Computed values

With r2SCAN, we obtain for Cu2CdAlTe4 (Fmm2) a unit-cell parameter a of 8.641 angstrom, a b-axis length of 8.660 angstrom, a cell length c of 12.21 angstrom, a density ρ of 5.647 g/cc, a ⟨dNN⟩ of 2.614 angstrom and an average distance from Cd to its 4 nearest neighbors of 2.812 angstrom.
With r²SCAN+D3(BJ), we obtain for nitrogen replacing sulfur (NS) (next to 1 Ti) in Ti2Sn3S6Se4 (P-1) (1 out of 12) a unit-cell parameter a of 3.586 angstrom, a b-axis length of 7.023 angstrom, a cell length c of 14.03 angstrom, an average distance from the dopant site to its nearest neighbor of 1.813 angstrom and a volumetric strain based on volume per atom of -1.333 %.
Calculations on FePS (P2_1/c) with r2SCAN yield a unit-cell parameter a of 5.499 angstrom, a b-axis length of 5.489 angstrom and a cell length c of 5.544 angstrom.
Calculations on titanium replacing zirconium (Ti_{Zr}) in Zr2V3Mn (R-3m) (1 out of 8) with r2SCAN yield a unit-cell parameter a of 5.279 angstrom, a cell length c of 11.66 angstrom, an average distance from the dopant site to its 16 nearest neighbors of 3.000 angstrom and a volumetric strain based on volume per atom of -1.323 %.